First-principles data

According to rev-vdW-DF2//r2SCAN+rVV10, a neutral C atom on Si's site in clean antimony-terminated silicon (001) surface, 2×1 (2.36 nm² surface cell) (remark: r2SCAN+rVV10 missed its lab check) has an energy of the atom in the third layer between the dimer rows relative to the ninth layer of 0.24 eV, an E(layer 3, under a dimer row) − E(layer 9) of -0.60 eV, a segregation energy from layer 9 to layer 4 (between dimer rows), negative if favorable of 0.14 eV, a segregation energy from the ninth to the fourth atomic layer (under a dimer row), negative if favourable of -0.39 eV and an E(layer 6) − E(layer 9) of -0.04 eV.

According to GGA-PBEsol, the band of the Si-H stretch of SiH bonded to three Si (one mode per cell) at the reacting site after the step AsH3(g) → AsH2* + H* (at the two atoms of one dimer (bare Si and bare Si)) on silicon (001) (clean, 2x1 reconstruction) (cell area 2.4 nm²) (remark: not checked against measurements; the product may have lower forms) has an infrared band strength per cell for out-of-plane polarisation of 10 km/mol.

At the ωB97M-V//ωB97X-D3(BJ) level, the gas-phase dissociative electron attachment e⁻ + GaF(OH)2 → GaF(OH) + OH⁻ (remark: not checked against measurements) shows a thermochemical threshold Eth(0 K) of 2.53 eV.

At the scalar-relativistic r2SCAN level, an isolated pair of neutral Na and Pt atoms (lowest electronic state found) shows an energy of the HOMO with the atoms 0.6 Å apart of -5.39 eV, an energy of the HOMO with the atoms 0.7 Å apart of -4.93 eV, an energy of the HOMO with the atoms 0.8 Å apart of -4.29 eV, an energy of the HOMO with the atoms 0.9 Å apart of -3.27 eV, an energy of the HOMO with the atoms 1 Å apart of -2.93 eV and an energy of the HOMO with the atoms 1.1 Å apart of -2.82 eV.